When Cd4HgSe5 in I4/mmm, No. 139 is calculated with PET-OMat-S (machine-learned potential), the lowest optical phonon frequency at Γ (imaginary shown as negative) is 26.22 cm⁻¹. We ran PET-OMat-S (machine-learned potential) on Sn3SeTe2 in P-3m1, No. 164 (using the Pb3SeTe2 cell parameters) and found that its lowest optical phonon frequency at Γ (imaginary shown as negative) is -64.14 cm⁻¹. We ran r2SCAN+D3(BJ) on C4H12Br4CuN2 in C2/c, No. 15 (under an applied pressure of 6 GPa) and found that its lowest optical phonon frequency at Γ (imaginary shown as negative) is 42.05 cm⁻¹. When ScNi6Bi in P4/mmm is calculated with SevenNet-l3i5 (machine-learned potential), the lowest optical phonon frequency at Γ (imaginary shown as negative) is 76.15 cm⁻¹. When Pb2AlBiO6 in Fm-3m, No. 225 is calculated with MACE-MPA-0 (machine-learned potential), the lowest optical phonon frequency at Γ (imaginary shown as negative) is -150.7 cm⁻¹. When SrCuGe3 in I4mm, No. 107 is calculated with r2SCAN meta-GGA, the lowest optical phonon frequency at Γ (imaginary shown as negative) is 98.09 cm⁻¹. When MgHf3N in Pm-3m, No. 221 is calculated with DFT-LDA, the lowest optical phonon frequency at Γ (imaginary shown as negative) is 133.3 cm⁻¹. We ran HSE06 hybrid DFT on Cs2CaCu2S4 in C2/m, No. 12 and found that its lowest optical phonon frequency at Γ (imaginary shown as negative) is 46.59 cm⁻¹. When Sr3WO6 in C2/m is calculated with SevenNet-l3i5 (machine-learned potential), the lowest optical phonon frequency at Γ (imaginary shown as negative) is 70.36 cm⁻¹. We ran PET-OMat-S (machine-learned potential) on LaHf5N4 in C2/m and found that its lowest optical phonon frequency at Γ (imaginary shown as negative) is 92.13 cm⁻¹. When Pd2Pt13 in P-1, No. 2 is calculated with PET-OMat-S (machine-learned potential), the lowest optical phonon frequency at Γ (imaginary shown as negative) is 70.82 cm⁻¹. We ran DFT (PBEsol) on B2 RuGa in Pm-3m (+1.5% biaxial strain in the (001) plane, other dimensions held) and found that its lowest optical phonon frequency at Γ (imaginary shown as negative) is 205.2 cm⁻¹.